Calculated properties

According to r2SCAN with semicore states, a Ga atom (bonded to 4 O at 1.77 to 1.93 Å) in low-density a-InGaZnO₄ model with ρ = 5.24 g·cm⁻³ (pristine, quenched model 1) (remark: such values missed their lab check; a learned potential made the glass; the sign means little, as η is near 1) has a NQCC C_Q for Ga-71 of 23.6 MHz.